Crystal & Symmetry & System & Functional & Remark & Log10 of the diffusivity in m²/s (100 °C) & Log10 of the diffusivity in m²/s (400 °C) & Log10 of the diffusivity in m²/s (800 °C) & Activation energy of diffusion (Arrhenius slope at 400 °C) [eV] & Log10 of the diffusion prefactor D0 in m²/s (400 °C) \\
\hline
W & Im-3m & Ar migration by the interstitial mechanism & RPBE + harmonic transition-state theory on rescaled r2SCAN geometries and vibrations & not checked against measurements; the small cell strains the interstitial, raising its energy; the small cell strains the saddle, raising its energy; most of the impurity would be trapped at vacancies, so a measured diffusivity would be lower & -10.9 & -9.2 & -8.4 & 0.28 & -7.1 \\
Si2 V1 & P6_222, #180 & C_i migration, in the (001) plane, along the fastest axis & RPBE + harmonic transition-state theory on rescaled r2SCAN geometries and vibrations & not checked against measurements; reaching this path from the most stable site may cost more & -18.7 & -13.3 & -10.7 & 0.92 & -6.4 \\